Simulation summary

Calculations on a Co-for-Hf substitution in monoclinic HfO2 (P21/c) (M_tot = 3 μ_B at q = +2, M_tot = 2 μ_B at q = +1, metastable state at q = +1) with DFT (r2SCAN) (remark: the same atoms are lower as another defect; the spin is unsure; one charge would lose its carrier to a band; the host also self-traps holes; from an extrapolated curve; such barriers missed their lab check, and real ones can be far lower) yield a Marcus capture barrier (hole capture at charge +1) of 0.13 eV.